Calculated properties

Task: estimate the HSE06 result for silver on the molybdenum site in 3R-MoS$_2$ [R3m].
Answer: closest silver–sulfur distance, charge state 0 2.49 angstrom, magnitude of the Ag displacement from its lattice site for defect charge 0 0.21 angstrom, closest silver–sulfur distance, charge state -1 2.46 angstrom, magnitude of the Ag displacement from its lattice site for defect charge -1 0.27 angstrom, closest silver–sulfur distance, charge state -2 2.54 angstrom and magnitude of the Ag displacement from its lattice site for defect charge -2 0.32 angstrom